crystal  space group  theory  result
Mg2GaPN4  Pmn21  DFT (r2SCAN)  band gap pressure coefficient 43.5 meV/GPa; calculated band-gap deformation potential dE_g/d ln V -7.44 eV; calculated volume deformation potential of the minimum direct band gap -7.44 eV; bulk modulus under hydrostatic loading 171 GPa
Cu3F8  No. 14  DFT (r2SCAN)  band gap pressure coefficient -77.0 meV/GPa; calculated band-gap deformation potential dE_g/d ln V 2.32 eV; calculated volume deformation potential of the minimum direct band gap 0.84 eV; fractional change in magnetic moment per fractional change in volume 0.09; bulk modulus under hydrostatic loading 30.2 GPa
MgCd2O3  Cc  DFT (r2SCAN)  band gap pressure coefficient 7.8 meV/GPa; calculated band-gap deformation potential dE_g/d ln V -0.87 eV; calculated volume deformation potential of the minimum direct band gap -0.87 eV; bulk modulus under hydrostatic loading 112 GPa
NaNO  No. 14  DFT (r2SCAN)  band gap pressure coefficient -6.0 meV/GPa; calculated band-gap deformation potential dE_g/d ln V 0.26 eV; calculated volume deformation potential of the minimum direct band gap 0.11 eV; bulk modulus under hydrostatic loading 43.5 GPa